Calculated properties

Calculations on the (001) surface of Ca2Pd6Ga (C2/m) (17.6 Å film) with r2SCAN yield a calculated energy gap of 0.00 eV.

Calculations on the (10-10) surface of Pb2Sn2S3Se (R-3m) (4.8 Å film) with HSE06 yield a calculated energy gap of 0.80 eV.